DFT results

With ωB97M-V/SMD//B3LYP-D4, we obtain for the first transition state in the aqueous cleavage of the Si-N bond of Si(NHSiH3)3-NH2 (a cluster model of silicon nitride) by acid hydrolysis with H3O⁺ (3 further explicit waters, etchant at 1 mol/L, associative path; at this point: Si-O forms) a Si-N Wiberg bond order (bond to the leaving group) of 0.49, a net atomic charge of the silicon centre from intrinsic atomic orbitals of 1.73 e, a net atomic charge of the leaving N from IAO population analysis of -0.76 e and a Wiberg bond index of the forming Si–O bond of 0.21.
Calculations on the second intermediate in the aqueous cleavage of the Si-N bond of SiF-NH at a corner of the cage Si4(NH)6, whose other corners bear H (a cluster model of silicon nitride) by water (helped by H3PO4) (3 further explicit waters, etchant at 1 mol/L, associative path; at this point: adduct) with ωB97M-V/SMD//B3LYP-D4 yield a Si-N Wiberg bond order (bond to the leaving group) of 0.75, a net atomic charge of the silicon centre from intrinsic atomic orbitals of 1.81 e, a net atomic charge of the leaving N from IAO population analysis of -1.20 e and a WBI of the newly formed Si–O bond of 0.72.